low-density a-InGaZnO4 (4.75 g/cm³) with interstitial H, 168-atom model no. 7 / r2SCAN + transition-state theory (remark: a learned potential made the glass; the activation energy is too high, to judge by measurements) / log10 of the defect's diffusivity in cm²/s (at 100 °C, Fermi level at the conduction band minimum, with trapping at charge -1): -21.6 / log10 of the defect's diffusivity in cm²/s (at 200 °C, Fermi level at the conduction band minimum, with trapping at charge -1): -17.2 / log10 of the defect's diffusivity in cm²/s (at 300 °C, Fermi level at the conduction band minimum, with trapping at charge -1): -14.4 / log10 of the defect's diffusivity in cm²/s (at 400 °C, Fermi level at the conduction band minimum, with trapping at charge -1): -12.4
alpha-Al2O3, Co_{Al} center, orientation-averaged, defect charge -1, spin moment 3 μB, concentration 1·10²⁰ cm⁻³, neglecting scattering by free electrons and holes / HSE06 (partly with r2SCAN force constants) + T-matrix and Boltzmann transport (remark: the same calculation in r2SCAN missed its lab check on dopants that give free carriers; the defect's scattering is probably a little low; leaves out scattering by the defect's spin or reorientation) / lattice thermal conductivity at 200 K: 54.7 W/(m K) / lattice thermal conductivity at 400 K: 22.7 W/(m K) / lattice thermal conductivity at 600 K: 15.0 W/(m K)
amorphous Si3N4 film surface with NH2 and NH site densities of 4.3 and 4.3 nm⁻², respectively, reaction [C5H7O2]* + Mo(C6H6)2 → [C5H7O2]Mo(C6H6)* + C6H6 at a full inhibitor layer of acetylacetone (enol) (bound by Hacac + NH2* → C5H7O2* + NH3; 3.4 per nm²), at a gas pressure of 10 Pa, in a 1.16 nm² simulation cell / transition-state theory on r2SCAN+rVV10 (remark: not checked against measurements; a structure isn't fully relaxed; from a constrained structure, not a true saddle; its edge-sharing tetrahedra may be unusually reactive; one patch of a glass that a learned potential made; the slab has a lower form; the top may be a constrained point on the way into the layer; with estimated vibrations) / log10 of the net rate per site in s⁻¹, ignoring competing reactions (150 °C): -14.1 / log10 of the net rate per site in s⁻¹, ignoring competing reactions (250 °C): -11.5 / log10 of the net rate per site in s⁻¹, ignoring competing reactions (350 °C): -9.7
zinc-blende SiGe, Ta_{Si} center, ordered compound, not a random alloy, M_tot(q = +1) = 0 μB, M_tot(q = 0) = 1 μB, q = +1 in a local, not global, energy minimum / HISS (remark: this method missed its lab check) / transition level above valence band (+1/0): 0.18 eV / transition level below conduction band (+1/0): 1.17 eV
diamond-cubic Ge (Fd-3m), Pt_{Ge} center, uncharged / DFT (PBEsol) (remark: rough, as its electronic state depends on the k-points; the host's gap nearly or wholly closes in this functional; rough, as an atom is too loosely held to be harmonic; the force constants are rough) / stretching force constant between Pt and Ge (the 4 nearest Ge): 8.5 eV/Å²
the aqueous conversion of [In(C6H4O2)(OH)(H2O)3] (octahedral, singlet, ligand bound by 2 phenolic O) to [In(C6H4O2)(OH)(H2O)2] (trigonal bipyramidal, singlet, ligand bound by 2 phenolic O), balanced by liquid water; ligand, in any protonation state: catecholate / r2SCAN-D4/SMD//B3LYP-D4 with no outer waters (remark: not checked against measurements) / standard Gibbs energy change at 25 °C: 17.9 kJ/mol
Ru (P6_3/mmc), I3 (T2) stacking fault on (0001) / r2SCAN meta-GGA (remark: not checked against measurements) / fault energy: 822 mJ/m² / fault energy before relaxation: 900 mJ/m²
orthorhombic antipolar Hf0.5Zr0.5O2 (space group No. 61, Pbca) containing gallium on 6.25% of its cation sites and charge-balancing oxygen vacancies on 1.56% of its O sites, in-plane cell vectors of the polar phase's (111) plane scaled by +2% biaxial strain, own orientation of lowest energy, one special quasi-random Hf15Zr15Ga2O63 cell / r2SCAN+rVV10 / mean Bader charge of Ga: 1.99 e / mean Bader charge of Hf: 2.73 e / mean Bader charge of Zr: 2.69 e / mean Bader charge of O: -1.35 e
AlH(acac)* on Al–Sc-terminated Al3Sc(111), acac: acetylacetonate / RPBE//rev-vdW-DF2 (remark: the same calculation in rev-vdW-DF2 missed its lab check) / formation energy (against Al(s), CH4(g), H2O(g) and H2(g)): 4.44 eV
the reaction SiF* → F* + Si* on Mo(110) / RPBE//rev-vdW-DF2 (remark: not checked against measurements) / reaction energy (each species adsorbed separately): 0.44 eV
orthorhombic Pca2_1 ZrO2 with Gd and Ti on 12.5% and 6.25% of the cation sites and compensating V_O on 3.12% of the O sites, zero pressure, one Zr26Gd4Ti2O62 SQS / r2SCAN+rVV10 (remark: the polar phase is strongly distorted) / mean Bader charge of Gd: 2.21 e / mean Bader charge of Zr: 2.68 e / mean Bader charge of Ti: 2.33 e / mean Bader charge of O: -1.34 e
rutile TiO2 with 2 Nd for Ti and 1 O vacancy in 12 formula units, lowest arrangement found, stress-free, space group P1 / r2SCAN+rVV10 (remark: not checked against measurements; the rutile cell is partly reconstructed; the rutile cell can't hold a distortion that may lower it; 4f levels left out) / share of O in the valence band edge: 0.97 / share of Ti in the conduction band edge: 0.91 / share of O in the conduction band edge: 0.07
SiH2(NEt2)2 adsorbed on bare monoclinic ZrO2(-111), coverage 0.75 per nm², intact / r2SCAN+rVV10 / deformation energy of the surface: 0.74 eV / deformation energy of the adsorbate: 1.76 eV / interaction energy of the deformed adsorbate and surface: -4.52 eV / nonlocal dispersion term of the adsorption energy: -0.87 eV
solid Y2(C4H14NSi2)6 (C4H14NSi2 has SMILES C[SiH](C)[N-][SiH](C)C), molecular crystal, space group P-1, 2 formula units per primitive cell / rev-vdW-DF2 / mean Y-N bond length: 2.361 Å / mean bridged Y-Y distance: 3.652 Å / shortest intermolecular H-H contact: 2.18 Å / shortest intermolecular Si-H contact: 3.18 Å / shortest intermolecular C-H contact: 2.80 Å
Al2O3 film on a cation-terminated (001) In0.5Ga0.5As substrate, Ga atom (bonded to 3 As at 2.39 to 2.42 Å; 3.1 Å from the defect's centre; 6.1 Å into the In0.5Ga0.5As from the interface) at an As vacancy (charge +1; 7.9 Å into the In0.5Ga0.5As from the interface) in a stack / HSE06 ΔSCF (remark: atoms' shifts narrowly missed their lab check; one small model of the interface; the alloy is an ordered stand-in) / core-level Ga 2p binding-energy shift (relative to the mean line inside the In0.5Ga0.5As without the defect): 0.71 eV
thermal Ir ALD on Ir(111) using (MeCp)Ir(CHD) followed by N2H4, doses: 10 Pa for 2 s then 100 Pa for 10 s, with 5 s purges, chd: 1,3-cyclohexadiene / a mean-field microkinetic model on RPBE//rev-vdW-DF2 (worse than guessing on published processes) (remark: this model missed its lab check; the model has no sink for the precursor's carbon, so any that stays limits growth; no growth of Ir; that may be false, as this functional puts deposition too far uphill) / net Ir growth per cycle (100 °C): 0.00 atoms/nm² / net Ir growth per cycle (200 °C): 0.00 atoms/nm² / net Ir growth per cycle (300 °C): 0.00 atoms/nm² / net Ir growth per cycle (400 °C): 0.00 atoms/nm²
gaseous SnHMe3, name: hydridotrimethyltin / ωB97X-D3(BJ) / Hirshfeld charge on the Sn atom: 0.47 e / Hirshfeld charge on the lone H on the central Sn: -0.11 e / Hirshfeld charge on each methyl ligand: -0.12 e
wurtzite AlN (P63mc), Ca migration by the interstitial mechanism, path: the lowest for long-range travel within one plane, charge +2 / r2SCAN meta-GGA (remark: not checked against measurements) / migration barrier: 0.73 eV / migration volume (positive if pressure raises the barrier): -1.0 Å³ / slope of the migration barrier with tensile biaxial strain in the (001) plane: 175 meV/% / slope of the migration barrier with tensile strain under uniaxial stress along [100] (minimum over orientations): 60 meV/% / slope of the migration barrier with tensile strain under uniaxial stress along [100] (maximum over orientations): 64 meV/%
elementary step SiH2N(C(CH3)(NCH(CH3)2))(CH(CH3)2)* → SiHN(C(CH3)(NCH(CH3)2))(CH(CH3)2)* + H* over Cu(111) / RPBE//rev-vdW-DF2 (remark: not checked against measurements) / reaction energy (each species adsorbed separately): 0.03 eV
amorphous SiO2 with 4.1 OH per nm², etch step (*O)Si(OH)3 + H2O(g) → *OH + Si(OH)4(g) (H2O breaking the last Si-O back bond; once the site has reacted with 1 H2O), at a site where one Si atom starts bonded to O at 1.61, O at 1.62, O at 1.63, O at 1.64 Å, 1.45 nm² cell / transition-state theory on HSE06-D3(BJ)//r2SCAN+rVV10 (remark: r2SCAN+rVV10 missed its lab check on barriers; a higher saddle may lie on the way; one patch of a glass that a learned potential made; one site of one small amorphous model; the surface is metastable, as it has a lower form) / log10 of the rate of crossing the barrier in s⁻¹ (from the gas at 1 Torr, per free site, 250 °C): -7.4 / log10 of the rate of crossing the barrier in s⁻¹ (from the gas at 1 Torr, per free site, 600 °C): -3.6 / log10 of the rate constant of crossing the barrier in s⁻¹ (from the adsorbed state, 25 °C): -14.7 / log10 of the rate constant of crossing the barrier in s⁻¹ (from the adsorbed state, 250 °C): -3.0 / log10 of the rate constant of crossing the barrier in s⁻¹ (from the adsorbed state, 600 °C): 3.2
zinc-blende AlAs (F-43m), F on As's site, neutral, F relaxed off the site, like an interstitial beside a vacancy, 1e20 defects/cm³ / HSE06 (partly with r2SCAN force constants) + T-matrix and Boltzmann transport (remark: the same calculation in r2SCAN missed its lab check) / mean phonon-defect scattering rate (0.5 THz): 0.055 ns⁻¹ / mean phonon-defect scattering rate (1 THz): 1.0 ns⁻¹ / mean phonon-defect scattering rate (1.5 THz): 7.2 ns⁻¹ / mean phonon-defect scattering rate (2 THz): 43 ns⁻¹ / mean phonon-defect scattering rate (3 THz): 74 ns⁻¹ / mean phonon-defect scattering rate (4 THz): 95 ns⁻¹
HfZrO4 (Pc), O_{i} center, spin-1/2 center of approximate C1 symmetry in the -1 charge state, polar o-phase, Hf and Zr ordered on alternate (001) planes / DD-PBE0 on HSE06 geometries (remark: this charge is never the stable one) / net spin on all the Hf atoms: 0.01 electrons / net spin on all the O atoms: 1.01 electrons / net spin on all the Zr atoms: -0.02 electrons
SrGa2H2 (P-3m1), relaxed using the r2SCAN functional / PBEsol + Boltzmann transport with a constant relaxation time (remark: the same calculation in r2SCAN missed its lab check on Hall coefficients for a constant mean free path; the mean Hall coefficient's sign depends on the scattering that is assumed) / ordinary weak-field Hall coefficient at 295 K (negative if electron-like) (field along a): -41.9 ×10⁻¹⁰ m³/C / ordinary weak-field Hall coefficient at 295 K (negative if electron-like) (field along c): 167 ×10⁻¹⁰ m³/C / ordinary weak-field Hall coefficient at 295 K (negative if electron-like) (averaged over directions): 27.8 ×10⁻¹⁰ m³/C
diamond cubic Si (Fd-3m), Pt_{i} center, q = +1, S = 1/2, ~C_2h / r2SCAN on HSE06 geometries (remark: probably depends on the cell's size) / net spin on all the Pt atoms: 0.05 electrons / net spin on all the Si atoms: 0.95 electrons